DFT results

HSE06@PBE predicts that orthorhombic CsCNTe [#62] has a computed smallest direct gap of 3.998 eV.
GLLB-SC gives α-lead(II) fluoride [#62] a computed smallest direct gap of 7.169 eV. Experimentally, PbF2 (CaF2 type, Fm-3m) has a band gap of 5.0 eV (approximate).
HSE06 predicts that MgGeNAs [P3m1] (on the lattice of MgGeNSb) has a computed smallest direct gap of 1.463 eV.
GW (G0W0@PBE) predicts that orthorhombic HZO [#65] (+1.6% [001] uniaxial strain) has a computed smallest direct gap of 5.237 eV.
PBEsol0 gives monoclinic Cd₂Ti₂P₃Cl₃ [#12] (at a pressure of 4.5 GPa) a computed smallest direct gap of 1.902 eV.
HSE06@PBE predicts that monoclinic Ge₂Si [#12] ((010) biaxial strain, ε = +0.5%) has a computed smallest direct gap of 0.859 eV.
HSE06@PBE predicts that rhombohedral Zr₃Sn₃N₈ [#166] has a computed smallest direct gap of 3.029 eV.
HSE06@PBE gives Cs2LiSbI6 [Fm-3m] (+0.75% biaxial strain in the (001) plane) a computed smallest direct gap of 2.890 eV.
r2SCAN gives a sheet of MoTe2 a computed smallest direct gap of 1.125 eV.
r²SCAN+D3(BJ) gives rhombohedral LGSe [#160] (applied [11̄00]–[0001] shear of +2.4%) a computed smallest direct gap of 0.255 eV. Experiment gives unstrained LiGaSe2 (Pna21) a band gap of 3.34 eV (single crystal, 298 K).
HSEsol predicts that trigonal InGaPAs [#156] has a computed smallest direct gap of 1.218 eV.
PBEsol predicts that rock-salt NaF [Fm-3m] (-1% biaxial strain in the (111) plane) has a computed smallest direct gap of 6.003 eV. Experimentally, unstrained NaF (NaCl structure, Fm-3m) has a band gap of 11.6 eV.